1. [Fe(C2H2O2S)(H2O)4]⁺ cation in water, octahedral, sextet, ligand bound by 1 carboxyl O and 1 thiol S; ligand, in any protonation state: thioglycolate: B3LYP-D4/C-PCM with no outer waters (remark: a ligand is largely a radical, so the oxidation state is only formal) Fe–O(carboxyl) bond length 1.981 angstrom, bond length from Fe to the ligand's thiol S 2.297 Å, distance from Fe to the nearest coordinated water oxygen 2.122 angstrom, length of the longest iron–water bond 2.179 angstrom
2. [Fe(C2HO4)(H2O)5]2+ cation in aqueous media, octahedral, sextet, ligand bound by 1 carboxyl O, protonated at carboxyl O; ligand, in any protonation state: oxalate: B3LYP-D4/C-PCM with no outer waters Fe–O(carboxyl) bond length 1.893 angstrom, distance from Fe to the nearest coordinated water oxygen 2.034 angstrom, length of the longest iron–water bond 2.090 angstrom